DFT results

Q: What does DFT-r2SCAN give for B occupying a Si site at the coincidence-site-lattice Σ5 (210)[001] symmetric tilt boundary in fluorite NiSi₂ (substitutional at the most compressed Si site, one solute per 1.30 nm²) (remark: not checked against measurements)?
A: The solute binding energy relative to a substitutional site in bulk NiSi₂, negative if bound is -0.01 eV.